DFT results

F on O's site in amorphous InGaZnO4, mean over sites, Fermi level at the conduction band minimum, against ½F2 and ½O2
functional: HSE06 (relaxed in HSE06)
remark: a learned potential made the glass; not checked against measurements; some sites trap no further electrons; some of its traps are shallow in r2SCAN, and may ionise in a larger cell
energy of formation for charge state -1: 0.71 eV

clean amorphous Al2O3, Cl atom (bonded to Al of the surface) of reacted HCl (split into Cl (on Al) and H (on O)), 0.90 nm⁻² coverage
functional: r2SCAN+rVV10
remark: one small patch, and a learned potential made the glass; other products may be lower
length of the Cl-Al bond to the substrate: 2.12 Å
z coordinate relative to the highest non-hydrogen atom of the slab without adsorbate: 1.9 Å

amorphous In-Zn oxide (In:Zn = 1:5), O atom (bonded to 1 In and 3 Zn; 2.33 Å from the defect) at interstitial H (charge -1; as H on metal; nearest metals Zn at 1.6 Å, Zn at 1.7 Å, Zn at 2.7 Å, Zn at 2.8 Å and In at 2.8 Å)
functional: LAK on r2SCAN geometries
remark: such values missed their lab check; a learned potential made the glass; usually not the lowest form at this charge
¹⁷O NMR quadrupolar coupling parameter C_Q: -2.57 MHz

the gas-phase reaction Mo(CO)5(NMe3) → Mo(CO)5 + NMe3
functional: ωB97M(2)//PBE0-D3(BJ)
remark: this method missed its lab check
bond strength as the dissociation enthalpy at T = 298 K: 140.7 kJ/mol

H2SO4-aided reaction of Si(NHSiH3)3-NH2 (SiN cluster model) with liquid water to break the Si-N bond, associative mechanism, 3 additional explicit waters, preformed etchant complex at 1 mol/L
functional: ωB97M-V/SMD//B3LYP-D4
remark: this method missed its lab check
Gibbs free energy of association of the separated reactants into the reactant complex at 25 °C: -25.2 kJ/mol
ΔG_TS1 relative to the sum of the isolated reactants (Si–O bond making, T = 25 °C): 9.6 kJ/mol
relative Gibbs energy of intermediate 1 (adduct, 25 °C, separated reactants = 0): -2.8 kJ/mol
free energy of the hydrogen-transfer transition state TS2 with respect to the isolated reactants at 25 °C: 9.0 kJ/mol
Gibbs free energy of the second intermediate (adduct) relative to the separated reactants at 25 °C: -1.7 kJ/mol
ΔG(INT3, adduct) vs. separated reactants at 25 °C: -42.6 kJ/mol

clean (100) surface of TiN, reaction Mo(cht)(CO)3 → Mo(cht)(CO)2* + CO* (Mo(cht)(CO)3 = tricarbonyl(cycloheptatriene)molybdenum) at a full inhibitor layer of butylphosphonic acid (bound by BuPO3H2 → PC4H10O3* + ½ H2; 5.6 per nm²), less one molecule per cell,, 10 Pa gas pressure, 1.78 nm² cell
functional: transition-state theory on rev-vdW-DF2//r2SCAN+rVV10
remark: not checked against measurements; a surface atom is drawn up, over an unknown barrier; from a constrained structure, not a true saddle; its electronic state is in doubt; the final products' energy is unknown; with estimated vibrations
log10 of the net rate per site in s⁻¹ at 150 °C, ignoring competing reactions: -102.9
log10 of the net rate per site in s⁻¹ at 250 °C, ignoring competing reactions: -83.9
log10 of the net rate per site in s⁻¹ at 350 °C, ignoring competing reactions: -70.9

an isolated pair of neutral O and Rh atoms, lowest electronic state found, classical scattering by the repulsive part of the potential, Rh striking O at rest, by laboratory energy
functional: scalar-relativistic r2SCAN
remark: not checked against measurements
−(1/N)(dE/dx)_n at E = 743 eV: 435 eV Å²
−(1/N)(dE/dx)_n at E = 2230 eV: 809 eV Å²
−(1/N)(dE/dx)_n at E = 7432 eV: 1410 eV Å²
−(1/N)(dE/dx)_n at E = 22296 eV: 1940 eV Å²

the gas-phase dissociative electron attachment e⁻ + Ga(SiMe3)Cl2 → Ga(SiMe3)Cl + Cl⁻
functional: B2GP-PLYP-D3(BJ)//ωB97X-D3(BJ)
remark: not checked against measurements
thermochemical threshold at 0 K: 0.80 eV

clean Cu(111), methoxo(methyl)bis(methylcyclopentadienyl)hafnium adsorbed on a full inhibitor layer of acetic acid (bound by AcOH → C2H3O2* + ½ H2; 6.7 per nm²), 10 Pa gas pressure, 1.48 nm² cell
functional: transition-state theory on optB88-vdW//r2SCAN+rVV10
remark: not checked against measurements; with estimated vibrations
log10(θ) at adsorption-desorption equilibrium for the intact molecule, 250 °C, reactions ignored: -8.1

reaction Sc(acac)2* + H* → Sc(acac)* + Hacac* on Sc/Si-terminated ScSi(010) (axes c < a < b), Hacac: acetylacetone (enol), acac: acetylacetonate
functional: harmonic transition-state theory on RPBE//rev-vdW-DF2
remark: the program warned about an electronic state; the saddle is only one stage's, and another may be higher; DFT didn't follow the whole path
log10 of the site-normalized forward rate constant in s⁻¹ at unit coverages, 200 °C: -22.8
log10 of the site-normalized forward rate constant in s⁻¹ at unit coverages, 300 °C: -16.5
log10 of the site-normalized forward rate constant in s⁻¹ at unit coverages, 400 °C: -12.0
common logarithm of the rate constant of the back reaction in s⁻¹ per site, at 300 °C and unit coverages: 6.1

amorphous Si3N4 film surface with NH2 and NH site densities of 4.3 and 4.3 nm⁻², respectively, reaction [C5H9O2]* + HfCp(NMe2)3 → NMe2* + [C5H9O2]Hf(C5H5)(NMe2)2 (HfCp(NMe2)3 = (cyclopentadienyl)tris(dimethylamido)hafnium) at a full inhibitor layer of pivalic acid (bound by tBuCOOH + NH2* → C5H9O2* + NH3; 3.4 per nm²), less one molecule per cell,, 1.16 nm² supercell
functional: r2SCAN+rVV10
remark: not checked against measurements; from a constrained structure, not a true saddle; its edge-sharing tetrahedra may be unusually reactive; one patch of a glass that a learned potential made; the slab has a lower form
saddle-point energy relative to the isolated reactants: 3.63 eV
energy barrier with respect to the adsorbed state: 4.45 eV

non-crystalline In–Ga–Zn oxide with [In]:[Ga]:[Zn] = 1:4:1, O atom (bonded to 2 In and 1 Ga; 3.23 Å from the defect) at interstitial H (charge +1; as a hydroxyl; nearest metals Ga at 2.5 Å, Zn at 2.5 Å, In at 3.0 Å, Ga at 3.4 Å and In at 3.4 Å)
functional: DFT (r2SCAN)
remark: not checked against measurements; a learned potential made the glass; without the cell's charged background, about 0.2 eV higher per unit of positive charge; with the core hole its sign may differ
O 1s binding energy shift in the initial-state approximation, relative to the O mean in the pristine film: 0.19 eV
O 1s BE shift (initial state only, same atom, defective minus pristine): 0.11 eV

SiH4* → SiH3* + H* on Mo(110) already carrying 8.0 × 10¹⁴ O adatoms/cm², surface cell area 1.12 nm²
functional: r2SCAN+rVV10//rev-vdW-DF2
remark: the same calculation in rev-vdW-DF2 missed its lab check on clean surfaces' barriers; the layer rearranges into a higher form than its reference, and a lower one may exist; the top lies below the separated reactants or products
apparent activation barrier, referenced to the gas-phase reactant: -2.27 eV

one niobium atom incorporated on the silicon sublattice of CoSi at 3.0 Å below the Co/Si-terminated (100) face
functional: rev-vdW-DF2
remark: this method missed its lab check on pure metals; the clean slab may be magnetic
substitutional formation energy E_form (Nb supplied by solid niobium, Si removed to solid silicon): 1.28 eV

silicon-doped SnO2 (P42/mnm) with [Si_Sn] = 5.7×10²⁰ cm⁻³ (2.08% of that sublattice), neutral dopants in a periodic supercell, undoped r2SCAN lattice parameters, without SOC
functional: DFT (r2SCAN)
remark: not checked against measurements
change in VBM energy due to doping, with the host atom cores as reference: 0.093 eV
unfolded spectral weight of the valence band maximum: 80 %
Si-projected weight of the valence-band edge: 0.0 %
doping-induced conduction band edge shift (aligned at the host cores): -0.025 eV
retained spectral weight at the conduction band minimum (CBM): 100 %
Si contribution to the conduction band minimum: 0.7 %

purple plague (AuAl2) (Fm-3m, no. 225), Cl_i diffusion, exposed to HCl and H2 at 1 bar each, extrapolated from infinite dilution, ignoring compound formation
functional: r2SCAN+rVV10 + harmonic transition-state theory on rescaled r2SCAN geometries and vibrations
remark: not checked against measurements; the barrier differs much at the rougher settings that chose the path; reaching this path from the most stable site may cost more
log10 P (permeability in atoms/m/s, T = 100 °C): -28.5
log10 P (permeability in atoms/m/s, T = 400 °C): -8.0
log10 P (permeability in atoms/m/s, T = 800 °C): 1.6

ruthenium (Ru) (P63/mmc, no. 194), isolated 1.17 nm thick (10-10) slab, 10-layer slab, Ru-terminated on both sides with an as-cut outer interlayer spacing of 0.78 Å, ordered N adlayer on the top surface at 8.7 atoms/nm², transport along [1-210] at 300 K, projected onto atomic spheres
functional: DFT (r2SCAN)
remark: magnetic here, unlike the bulk, perhaps spuriously; functionals differ widely on its moments
G_layer/G_total (ballistic, layer 6 from the top): 8.6 %
G_layer/G_total (ballistic, layer 7 from the top): 8.5 %
G_layer/G_total (ballistic, layer 8 from the top): 9.9 %
G_layer/G_total (ballistic, layer 9 from the top): 11.7 %
G_layer/G_total (ballistic, layer 10 from the top): 11.4 %

amorphous Ta2O5 surface with an OH density of 4.7 nm⁻², reaction C5H13O3Si* + H* → C5H14O3Si at a full inhibitor layer of trimethoxy(propyl)silane (bound by Si(nPr)(OMe)3 + H* → SiC5H13O2* + CH4O; 1.6 per nm²), 1.27 nm² supercell
functional: transition-state theory on rev-vdW-DF2//r2SCAN+rVV10
remark: r2SCAN+rVV10 missed its lab check on layers' densities and losses; a higher saddle may lie on the way; one patch of a glass that a learned potential made; other bonds change too; the slab has a lower form
E_a(forward, 250 °C) in the Arrhenius rate law: 1.35 eV
log10 of the forward reaction rate constant in s⁻¹, T = 250 °C: -0.8
base-10 logarithm of the reverse rate coefficient in s⁻¹ at 250 °C: 4.4

reaction Al(CH3CH(CH2)CH3)2(iPr-amd)* → Al(CH3CH(CH2)CH3)(iPr-amd)* + CH3CH(CH2)CH3* on Al-terminated θ-CuAl2(001), iPr-amd: N,N'-diisopropylacetamidinate
functional: r2SCAN+rVV10//rev-vdW-DF2
remark: this method puts whole depositions too far uphill
energy of reaction with all species adsorbed separately: -0.52 eV

Si0.5Ge0.5(100)-(2×1), with one H on each dimer atom, reaction Si-H* + aniline → Si-NHPh* + H2, 1.22 nm² cell, gas at 10 Pa
functional: transition-state theory on optB88-vdW//r2SCAN+rVV10
remark: not checked against measurements; one random arrangement of the alloy
log10 of the desorption rate constant of the gaseous product in s⁻¹ at 250 °C: 12.7

isolated neutral Zr–La diatomic system, state: lowest found, energy reference: free atoms
functional: scalar-relativistic Hartree-Fock
remark: not checked against measurements
E_int at R = 1.4 Å: 57.90 eV
E_int at R = 1.5 Å: 38.93 eV
E_int at R = 1.6 Å: 26.13 eV
E_int at R = 1.8 Å: 11.49 eV
E_int at R = 2 Å: 4.623 eV
E_int at R = 2.2 Å: 1.757 eV

gaseous SMe, name: methanethiyl radical
functional: CCSD(T)//ωB97X-D3(BJ)
ionization energy (adiabatic): 9.22 eV
adiabatic EA: 1.81 eV

tantalum nitride (TaN) (P-6m2, no. 187), isostructural with WC, tensile axis [0001], superposed isotropic tensile stress held at 2 GPa, remaining stresses relaxed, stress and strain with respect to the hydrostatically expanded crystal
functional: DFT (r2SCAN)
remark: past the first instability in r2SCAN
true stress in tension at 32.5% strain: 118.2 GPa
true stress in tension at 35% strain: 116.8 GPa
true stress in tension at 37.5% strain: 113.9 GPa

non-crystalline In–Ga–Zn oxide with [In]:[Ga]:[Zn] = 2:1:2, O atom (neighbours Ga at 2.01 Å (which has 6 O), In at 2.17 Å (6 O), Zn at 2.22 Å (5 O), In at 2.26 Å (5 O)), quenched sample no. 4, free of defects
functional: LAK ΔSCF on r2SCAN geometries
remark: not checked against measurements; a learned potential made the glass
O 1s XPS binding energy shift vs. the mean over O atoms in the defect-free film: -0.29 eV

non-crystalline In–Ga–Zn oxide with [In]:[Ga]:[Zn] = 2:1:1, O atom (bonded to 1 Ga and 2 Zn; 3.21 Å from the defect) at interstitial H (charge +1; as a hydroxyl; nearest metals Ga at 2.5 Å, Zn at 2.6 Å, In at 2.7 Å, Zn at 2.8 Å and In at 3.0 Å)
functional: DFT (r2SCAN)
remark: not checked against measurements; a learned potential made the glass; includes a lasting rearrangement of the glass; without the cell's charged background, about 0.2 eV higher per unit of positive charge; with the core hole its sign may differ
O 1s binding energy shift in the initial-state approximation, relative to the O mean in the pristine film: -0.31 eV
O 1s BE shift (initial state only, same atom, defective minus pristine): 0.03 eV

SiOCH, modeled as methylated amorphous SiO2 with 2.8 Si-CH3 and 1.4 OH per nm², dimethylbis(methylcyclopentadienyl)hafnium adsorbed, 1.45 nm² supercell
functional: rev-vdW-DF2//r2SCAN+rVV10
remark: not checked against measurements; one patch of a glass that a learned potential made; the slab may have a lower form
adsorption energy for molecular (undissociated) adsorption, negative if favourable: -0.74 eV

Zr (hcp) bicrystal with a (10-14) symmetric tilt boundary, rotation axis [1-210]
functional: DFT-PBEsol
remark: not checked against measurements; the work of separation may be too high; may not be converged; may depend on the cell's size; the boundary is a wide layer
work of separation into two free surfaces: 3.24 J/m^2

reaction RhO(Cp)* → Rh(Cp)* + O* on Rh(111)
functional: harmonic transition-state theory on RPBE//rev-vdW-DF2
log10 of the forward rate constant in s⁻¹ at 200 °C: 12.0
log10 of the forward rate constant in s⁻¹ at 300 °C: 12.1
log10 of the forward rate constant in s⁻¹ at 400 °C: 12.3
common logarithm of the rate constant of the back reaction in s⁻¹ per site, at 300 °C and unit coverages: 8.7

the aqueous cleavage of the Hf-O bond of HfF3-OSi(OH)3 (a cluster model of a silicate of Hf) by HF, 3 further explicit waters, etchant at 1 mol/L, a path on which the metal first binds the new group
functional: ωB97M-V/C-PCM//B3LYP-D4
remark: this method missed its lab check; the metal has fewer neighbors than in many solids, so may react far more easily than its film; the metal may hold too few waters; ωB97M-V's barriers on metals are below measured ones; forms with a further bridge, which can be much lower, were left out
ΔG‡ at 25 °C (maximum rise in G from the reactants or any prior minimum): 32.0 kJ/mol
log10 of the reaction rate per bond in 1/s from the Eyring equation at 25 °C with 1 M etchant: 7.2

cubic Y2O3 (Ia-3), Pt on Y's site, on the 24d site with 6 O neighbours at a mean 2.28 Å
functional: hybrid DFT (HSE06)
nearest-neighbour Pt–O distance, charge state +3: 1.88 Å
Pt dopant offset from the lattice site at q = +3: 0.01 Å
nearest-neighbour Pt–O distance, charge state +2: 1.98 Å
Pt dopant offset from the lattice site at q = +2: 0.04 Å
nearest-neighbour Pt–O distance, charge state +1: 2.08 Å
Pt dopant offset from the lattice site at q = +1: 0.09 Å

B2 LuMg, r2SCAN-optimized geometry
functional: LAK
specific Sharvin conductance, (001) plane: 0.621 ×10¹⁵ S/m²
specific Sharvin conductance, (110) plane: 0.675 ×10¹⁵ S/m²
specific Sharvin conductance, (111) plane: 0.662 ×10¹⁵ S/m²

gas-phase reaction Al(CH3CH(CH2)CH3)2Cp → Al(CH3CH(CH2)CH3)(CH3)Cp + CH3CHCH2
functional: PBE0-D3(BJ)
remark: the same calculation in ωB97M-V missed its lab check on main-group barriers; a bond opens before this saddle, over an unknown barrier
activation enthalpy at 298 K (one step): 173.8 kJ/mol
ΔS‡(298 K, 1 bar), single step: -17 J/(mol K)